{"formula": "Al4NiCo5Mo2", "sg": "I4/mmm, #139", "xc": "EAM (force field)", "remark": "doubtful: it relaxed to a cell whose proportions differ from the given one's by over 8%", "transverse speed of sound in a polycrystal [km/s]": 2.280, "elastic Debye temperature [K]": 318.6}
{"formula": "Cd3AsBr3", "sg": "Pm", "xc": "PBEsol", "transverse speed of sound in a polycrystal [km/s]": 1.146, "elastic Debye temperature [K]": 118.5}
{"formula": "Ca2BaS3", "sg": "Immm, #71", "xc": "PBEsol", "transverse speed of sound in a polycrystal [km/s]": 2.740, "elastic Debye temperature [K]": 304.7}
{"formula": "BaSrCa2Sn2", "sg": "Pmn21", "xc": "CAM-B3LYP+SOC", "transverse speed of sound in a polycrystal [km/s]": 2.353, "elastic Debye temperature [K]": 233.3}
{"formula": "Nb2Ta4C5N", "sg": "Cm, #8", "xc": "SevenNet-l3i5 (machine-learned potential)", "transverse speed of sound in a polycrystal [km/s]": 3.541, "elastic Debye temperature [K]": 518.8}
{"formula": "Sc2NiBi", "sg": "Amm2", "xc": "HSE06", "transverse speed of sound in a polycrystal [km/s]": 2.595, "elastic Debye temperature [K]": 311.3}
{"formula": "CuAgCdSnS2Se2", "sg": "P1", "xc": "PET-OMat-S (machine-learned potential)", "transverse speed of sound in a polycrystal [km/s]": 1.838, "elastic Debye temperature [K]": 210.1}
{"formula": "BiY2SbSe6", "sg": "Pm, #6", "xc": "PBEsol", "transverse speed of sound in a polycrystal [km/s]": 1.961, "elastic Debye temperature [K]": 220.8}
{"formula": "Al2PtRu", "sg": "Pmmm, #47", "xc": "PBEsol", "transverse speed of sound in a polycrystal [km/s]": 3.046, "elastic Debye temperature [K]": 424.4}
{"formula": "Ru3Mn3Nb2TaTi3", "sg": "Cmm2, #35", "xc": "PET-OMat-S (machine-learned potential)", "transverse speed of sound in a polycrystal [km/s]": 3.179, "elastic Debye temperature [K]": 432.7}
{"formula": "ZnCdBe2Se2S2", "sg": "C2, #5", "xc": "HSE06", "transverse speed of sound in a polycrystal [km/s]": 2.868, "elastic Debye temperature [K]": 353.2}
{"formula": "AlGa2BN4", "sg": "P-42m, #111", "xc": "PBEsol", "transverse speed of sound in a polycrystal [km/s]": 5.275, "elastic Debye temperature [K]": 820.4}
{"formula": "CGeSi4", "sg": "Cm, #8", "xc": "PBEsol", "transverse speed of sound in a polycrystal [km/s]": 4.673, "elastic Debye temperature [K]": 604.0}
{"formula": "TcBa2H7", "sg": "Cm, #8", "xc": "HSE06", "transverse speed of sound in a polycrystal [km/s]": 1.810, "elastic Debye temperature [K]": 249.6}
{"formula": "SnSi2Ge2O9", "sg": "C2, #5", "xc": "HISS", "transverse speed of sound in a polycrystal [km/s]": 3.379, "elastic Debye temperature [K]": 492.4}
{"formula": "RhRu", "sg": "P4/mmm, #123", "xc": "r2SCAN", "transverse speed of sound in a polycrystal [km/s]": 3.945, "elastic Debye temperature [K]": 545.0}
{"formula": "Ba2SiGeO6", "sg": "P21", "xc": "MACE-MPA-0 (machine-learned potential)", "transverse speed of sound in a polycrystal [km/s]": 2.407, "elastic Debye temperature [K]": 308.7}
{"formula": "CdMgSe2", "sg": "P-4m2, #115", "xc": "r2SCAN", "transverse speed of sound in a polycrystal [km/s]": 1.923, "elastic Debye temperature [K]": 213.4}
{"formula": "Ag4SiGeTe6", "sg": "Cm", "xc": "SevenNet-l3i5 (machine-learned potential)", "transverse speed of sound in a polycrystal [km/s]": 1.308, "elastic Debye temperature [K]": 138.8}
{"formula": "AuAgRh2Hf8", "sg": "I4/mmm, #139", "xc": "MACE-MPA-0 (machine-learned potential)", "transverse speed of sound in a polycrystal [km/s]": 2.030, "elastic Debye temperature [K]": 251.6}
{"formula": "Al5Ga2Sb7", "sg": "R3m, #160", "xc": "PBEsol", "transverse speed of sound in a polycrystal [km/s]": 2.538, "elastic Debye temperature [K]": 273.6}
{"formula": "SnSi9", "sg": "Imm2, #44", "xc": "PBEsol", "transverse speed of sound in a polycrystal [km/s]": 4.346, "elastic Debye temperature [K]": 518.0}
{"formula": "Lu2Si2Se7", "sg": "C2/m, #12", "xc": "PBEsol", "transverse speed of sound in a polycrystal [km/s]": 1.943, "elastic Debye temperature [K]": 216.3}
{"formula": "NaK2IBr2", "sg": "Immm, #71", "xc": "PET-OMat-S (machine-learned potential)", "transverse speed of sound in a polycrystal [km/s]": 1.564, "elastic Debye temperature [K]": 155.9}
{"formula": "Ba2Au4AlGaGe2", "sg": "C222", "xc": "PET-OMat-S (machine-learned potential)", "transverse speed of sound in a polycrystal [km/s]": 1.407, "elastic Debye temperature [K]": 163.7}
{"formula": "zincblende tin monocarbide", "xc": "PBEsol", "transverse speed of sound in a polycrystal [km/s]": 3.596, "elastic Debye temperature [K]": 471.2}
{"formula": "VWRhAg", "sg": "Pmmm", "xc": "r2SCAN", "transverse speed of sound in a polycrystal [km/s]": 2.818, "elastic Debye temperature [K]": 383.4}
{"formula": "SnAuZr3Hf3", "sg": "R3, #146", "xc": "PET-OMat-S (machine-learned potential)", "transverse speed of sound in a polycrystal [km/s]": 2.368, "elastic Debye temperature [K]": 283.0}
{"formula": "MnSi2", "sg": "P4/mmm", "xc": "HSE06", "transverse speed of sound in a polycrystal [km/s]": 4.296, "elastic Debye temperature [K]": 611.9}
{"formula": "VTi3Zr4As4", "sg": "C2/m, #12", "xc": "PET-MAD-S 1.6 (machine-learned potential)", "transverse speed of sound in a polycrystal [km/s]": 2.957, "elastic Debye temperature [K]": 378.1}
{"formula": "Sn2IrCo3Sc6", "sg": "I4mm, #107", "xc": "SevenNet-0 (machine-learned potential)", "transverse speed of sound in a polycrystal [km/s]": 2.183, "elastic Debye temperature [K]": 278.2}
{"formula": "ZnCaGe", "sg": "P4/nmm, #129", "xc": "PBEsol", "transverse speed of sound in a polycrystal [km/s]": 2.816, "elastic Debye temperature [K]": 339.7}